Calculations on wurtzite copper monochloride (P63mc, #186) with DFT (r2SCAN) yield a static εr of 7. As measured, CuCl (cubic, -43m, F-43m) has a static permittivity of 8.3 (clamped). With DFT (r2SCAN), we obtain for PbIn2S4 (Pnma, #62) a static εr of 51.